Simulation summary

Crystal & System & Method & Remark & E_seg at the most stable site (reference: most stable site in bulk Cu, negative = bound) [eV] \\
\hline
Mg-decorated Σ7(321)/[-111] STGB in fcc-Cu & 1.05 solute atoms per nm² & r2SCAN & this method missed its lab check & -0.65 \\